Calculated properties

With DFT-HSE06, we obtain for a Ti_Sc center in trigonal Zr3Sc2N4 (space group P-3m1) (1 in 8) (remark: doubtful) a ΔE_sub of 0.86 eV.

With DFT-r2SCAN, we obtain for a Nb_Mo center (site 2 of 4) in tetragonal ordered W0.375Mo0.625 (space group P4mm) (1 in 20) a ΔE_sub of -0.33 eV.

Calculations on an Ag_Mg center in tetragonal ordered Mg0.5Zn0.5Se (space group I-42d) (1 in 8) with DFT-r2SCAN yield a ΔE_sub of 3.43 eV.

Calculations on a Ga_Cu center in orthorhombic Cu2SiS3 (space group Cmc21) (1 in 12) with DFT-r2SCAN yield a ΔE_sub of 1.80 eV.

With mBEEF, we obtain for a Ge_As center in monoclinic AsSBr (space group P21/m) (1 in 8) (remark: doubtful: it includes the strain energy of another functional's geometry) a ΔE_sub of 0.23 eV.

With r2SCAN+rVV10, we obtain for N substituting for O (3-fold site) in Na2MnTeO6 (space group R3) (1 in 24) (remark: doubtful: it includes the strain energy of another functional's geometry) a ΔE_sub of 4.37 eV.

Calculations on a Nb_Ti center in hexagonal In3Ir2Ti3 (space group P-62m) (1 in 9) with r2SCAN+SOC (remark: doubtful: it includes the strain energy of another functional's geometry) yield a ΔE_sub of 0.88 eV.

With DFT (LDA), we obtain for a Cl_P center in cubic gallium(III) phosphide (1 in 16) (remark: doubtful: it includes the strain energy of another functional's geometry) a ΔE_sub of 1.70 eV.

Calculations on a Br_S center (site 1 of 4) in trigonal Mo3TiS4Se4 (space group P3m1) (1 in 16) with rVV10 yield a ΔE_sub of 1.19 eV.

With MACE-MPA-0 (machine-learned potential), we obtain for a W_Ti center in tetragonal TiZr2C3 (space group I4/mmm) (1 in 5) a ΔE_sub of 1.09 eV.

Calculations on an As_In center in bct indium metal (1 in 32) with SevenNet-l3i5 (machine-learned potential) yield a ΔE_sub of 0.22 eV.

Calculations on a W_Ta center in trigonal Ru6NbTa2Ti3 (space group P-3m1) (1 in 8) with DFT-r2SCAN yield a ΔE_sub of 1.61 eV.

Calculations on a Cl_O center in monoclinic BiBa2KO (space group P2/m) (1 in 6) with DFT-PBEsol yield a ΔE_sub of 1.42 eV.

Calculations on a Hg_Cd center (3-fold site) in rhombohedral Cd4NaAs3 (space group R-3m) (1 in 16) with r2SCAN+SOC (remark: doubtful: it includes the strain energy of another functional's geometry) yield a ΔE_sub of 0.34 eV.

With DFT-r2SCAN, we obtain for a Te_Se center (site 1 of 6) in monoclinic Zn5CdSe6 (space group Cm) (1 in 18) a ΔE_sub of 0.58 eV.

With HSE06+D3(BJ), we obtain for a P_S center in orthorhombic LuSBr (space group Pmmn) (1 in 8) (remark: doubtful: it includes the strain energy of another functional's geometry) a ΔE_sub of 3.67 eV.

With DFT-HSE06, we obtain for a Zn_Cd center (site 4 of 6) in rhombohedral HgCd6Se7 (space group R3m) (1 in 18) a ΔE_sub of -0.12 eV.

With PET-MAD-S 1.6 (machine-learned potential), we obtain for Sn substituting for Sb (next to 2 Au and 3 Se) in AuSb3Se3 (space group P21/m) (1 in 12) a ΔE_sub of -0.24 eV.

With DFT-HSE06, we obtain for a C_N center in tetragonal Zr4YN4 (space group I4/m) (1 in 16) a ΔE_sub of 1.45 eV.

Calculations on a Ti_Ba center in tetragonal BZO (space group I4/mcm) (1 in 6) with AM05 (remark: doubtful: it includes the strain energy of another functional's geometry) yield a ΔE_sub of 4.06 eV.

With DFT (LDA), we obtain for a S_N center (next to 3 Hf, 1 Sc and 2 Zr) in monoclinic ZrHf2ScN4 (space group P2/m) (1 in 16) (remark: doubtful: it includes the strain energy of another functional's geometry) a ΔE_sub of 3.13 eV.

Calculations on a Zr_Nb center (site 3 of 3) in tetragonal Nb7BaO9 (space group P4/mmm) (1 in 14) with DFT-r2SCAN yield a ΔE_sub of -0.88 eV.

Calculations on a P_O center in cubic InRuBa2O6 (space group Fm-3m) (1 in 18) with SevenNet-0+D3(BJ) (machine-learned potential) (remark: not the ground state) yield a ΔE_sub of 4.81 eV.

Calculations on an In_Cd center (site 1 of 4) in rhombohedral Zn3Cd4Te7 (space group R3m) (1 in 12) with r2SCAN+D4 (remark: doubtful: it includes the strain energy of another functional's geometry) yield a ΔE_sub of 1.09 eV.